r2SCAN gives a (110)-oriented monoclinic Ca2Pd6Ge surface in C2/m (outermost layer Pd, subsurface Ca) a workfunction of 3.32 eV.
r2SCAN+rVV10 with HSE06 band edges predicts that the Ni_Sn defect in monoclinic CdSnSbP in Cc (growth conditions giving the lowest defect formation energy) has a formation energy with the Fermi level at midgap of 1.98 eV.
r2SCAN predicts that a (101)-oriented tetragonal FeNi4 surface in I4/m (outermost layer a half layer of Fe, subsurface Ni) has a workfunction of 4.19 eV. In experiments on FeNi4 (Fm-3m), the work function is 5 eV.
r2SCAN+rVV10 with HSE06 band edges gives the Va_O defect in triclinic ZnC6H2O4N2·2H2O in P-1 (2i site at (0.44, 0.29, 0.13)) (remark: further charges may be stable) an E(2+/0) - E_VBM of 2.10 eV and an E_CBM - E(2+/0) of 1.50 eV.
r2SCAN+rVV10 predicts that orthorhombic tin(II) sulfate in Pnma has a nearest-neighbour S–O distance of 1.46 angstrom and a nearest-neighbour Sn–O distance of 2.24 angstrom.
r2SCAN predicts that a (001)-oriented orthorhombic U3Fe4Ge4 surface in Immm (outermost layer UGe2, subsurface U) has a workfunction of 4.17 eV.
r2SCAN with HSE06 band edges predicts that O vacancy in Sr2LaGaO5 in Fmmm (site 8e at 0.25 0.25 0, in the growth that favours it most) (remark: further charges may be stable) has a formation energy E_f of the defect with charge +2 for a Fermi level at the top of the valence band of -4.90 eV, a formation energy E_f of the defect with charge +1 for a Fermi level at the top of the valence band of -1.47 eV and a formation energy E_f of the defect with charge 0 for a Fermi level at the top of the valence band of 2.86 eV.
HSE06 predicts that the La_Ba defect in triclinic barium hexafluoroantimonate in P-1 has an E(+/−) - E_VBM of 5.63 eV and an E_CBM - E(+/−) of 1.76 eV.
HSE06 gives the C_N–Al_B center in h-boron nitride in P6_3/mmc an E(+/0) - E_VBM of 0.85 eV, an E_CBM - E(+/0) of 4.70 eV, an E(0/−) - E_VBM of 2.56 eV and an E_CBM - E(0/−) of 2.99 eV.
r2SCAN predicts that the (111) surface of CsCl-type RhIn in Pm-3m (ending in In over Rh and, on the other side, ending in Rh over In) has a mean surface excess energy per unit area of 1.54 J/m2 and a mean tensile surface stress averaged over in-plane directions of 2.3 N/m.
HSE06 gives a (011)-oriented orthorhombic BaTeS3 surface in Pnma (outermost layer a half layer of Te, subsurface S, from the bulk band edges) an electron affinity χ of 3.20 eV.
r2SCAN predicts that a dilute Ir solute in ε-Fe2N-type tungsten hemicarbide (remark: it replaces W; with a chemical potential of 0.0 eV for the replaced atom) has a heat of solution with respect to the pure elemental solute of 1.10 eV.